Computed values

Compound; Symmetry; Method; two-signed S(300 K) [μV K⁻¹]
TlTe; R3m; Boltzmann transport in two models of scattering (r2SCAN's bands fitted to HSE06's, with spin-orbit coupling); 0.0